Calculated properties

[RPBE ΔSCF on r2SCAN+rVV10 geometries] gaseous iodine pentafluoride (IF5), F atom (bonded to I; F-I 1.89 Å; one of 4 alike), isolated molecule: core-level F 1s binding energy (from the vacuum level, calibrated to one measured line) = 692.62 eV, core-level F 1s binding-energy shift (relative to F bonded to H in gaseous HF) = -1.69 eV
[RPBE ΔSCF on r2SCAN+rVV10 geometries] TiSi2(001) (Strukturbericht C54, clean surface), F atom (bonded to C; F-C 1.35 Å; one of 2 alike) of intact adsorbed hexafluorobutadiene, coverage 0.64 × 10¹⁴ cm⁻² (remark: its lab check passed, but had no case like this; the thin slab distorts; the surface is metastable, as it has a lower form; at best metastable, as a reacted form is lower): core-level F 1s binding energy (from the Fermi level, calibrated to one measured line) = 687.10 eV
[r2SCAN ΔSCF on r2SCAN+rVV10 geometries] hydroxylated α-Al2O3(0001), with 15.3 bridging OH per nm², F atom (bonded to Mo; accepting an H bond from O; one of 5 alike) of intact adsorbed MoF6, coverage 0.73 per nm² (remark: its lab check passed, but had no case like this; a bond of the surface opens; less sure, as electrons probably drifted into a level that the hole pulls down): core-level F 1s binding energy (from the vacuum level of the adsorbate-free surface, calibrated to one measured line) = 688.84 eV
[PBEsol ΔSCF on r2SCAN+rVV10 geometries] bare Rh(111) slab, F atom (bonded to C; one of 6 alike) of intact adsorbed hexafluoroacetylacetone (enol), coverage 1.01 × 10¹⁴ cm⁻² (remark: its lab check passed, but had no case like this): core-level F 1s binding energy (from the Fermi level, calibrated to one measured line) = 686.86 eV
[r2SCAN ΔSCF on r2SCAN+rVV10 geometries] dehydrated a-SiO2 (strained, exposed Si sites, 1.4 free OH nm⁻²), F atom (in ClF; bonded to Cl) of reacted ClF3 (split into ClFO (with O from the slab, with no bond to the surface) and 2 × F (on Si)), coverage 0.69 × 10¹⁴ cm⁻² (remark: its lab check passed, but had no case like this; one small patch, and a learned potential made the glass; the surface is metastable, as it has a lower form; other products may be lower; less sure, as electrons probably drifted into a level that the hole pulls down): core-level F 1s binding energy (from the vacuum level of the adsorbate-free surface, calibrated to one measured line) = 692.63 eV
[RPBE ΔSCF on r2SCAN+rVV10 geometries] bare TiN (100) substrate, F atom (bonded to Ti of the surface; one of 2 alike) of reacted XeF2 (split into Xe (on Ti) and 2 × F (on Ti)), coverage 0.86 × 10¹⁴ cm⁻² (remark: its lab check passed, but had no case like this; other products may be lower): core-level F 1s binding energy (from the Fermi level, calibrated to one measured line) = 683.92 eV
[r2SCAN ΔSCF on r2SCAN+rVV10 geometries] bare Mo(110) slab, F atom (bonded to H, and to Mo of the surface) of intact adsorbed HF, coverage 0.89 × 10¹⁴ cm⁻² (remark: its lab check passed, but had no case like this; at best metastable, as a reacted form is lower): core-level F 1s binding energy (from the Fermi level, calibrated to one measured line) = 686.10 eV
[RPBE ΔSCF on r2SCAN+rVV10 geometries] (2×2) phase of fcc-site O on Ir(111) at 1/4 ML coverage, F atom (bonded to C; one of 6 alike) of intact adsorbed hexafluoroacetylacetone (enol), coverage 0.98 × 10¹⁴ cm⁻² (remark: its lab check passed, but had no case like this; a bond of the surface opens): core-level F 1s binding energy (from the Fermi level, calibrated to one measured line) = 686.78 eV
[HSE06 ΔSCF on r2SCAN+rVV10 geometries] bare, unpassivated amorphous InGaZnO4, F atom (bonded to Zn and In of the surface) of reacted NF3 (split into NO (with O from the slab, on O), F (on In and Zn) and 2 × F (on Ga)), coverage 0.86 × 10¹⁴ cm⁻² (remark: its lab check passed, but had no case like this; one small patch, and a learned potential made the glass; other products may be lower): core-level F 1s binding energy (from the vacuum level of the adsorbate-free surface, calibrated to one measured line) = 690.88 eV
[PBEsol ΔSCF on r2SCAN+rVV10 geometries] (0001) surface of β-Si3N4 with NH2 and NH coverages of 6.0 and 6.0 nm⁻², F atom (in F5Mo; bonded to Mo; 2.1 Å above the adsorbate-free surface's top heavy atom; one of 4 alike) of reacted MoF6 (split into F5H2MoN (with NH2 from the slab, with no bond to the surface) and F (on Si)), coverage 0.67 × 10¹⁴ cm⁻² (remark: its lab check passed, but had no case like this; other products may be lower; less sure, as electrons probably drifted into a level that the hole pulls down): core-level F 1s binding energy (from the vacuum level of the adsorbate-free surface, calibrated to one measured line) = 688.91 eV
[HSE06 ΔSCF on r2SCAN+rVV10 geometries] (2×1)-reconstructed Si(100) surface with each dimer atom capped by one Cl, F atom (bonded to Si of the surface; F-surface Si 1.64 Å) of reacted F2 (split into 2 × F (on Si)), coverage 0.85 × 10¹⁴ cm⁻² (remark: other products may be lower): core-level F 1s binding energy (from the vacuum level of the adsorbate-free surface, calibrated to one measured line) = 691.73 eV
[RPBE ΔSCF on r2SCAN+rVV10 geometries] bare W(110) slab, F atom (bonded to Si, and to W of the surface; F-Si 1.70 Å, F-surface W 2.22 Å) of intact adsorbed SiF4, coverage 0.88 × 10¹⁴ cm⁻² (remark: its lab check passed, but had no case like this; partly dissociated, with a bond stretched by over 18%; at best metastable, as a reacted form is lower): core-level F 1s binding energy (from the Fermi level, calibrated to one measured line) = 685.71 eV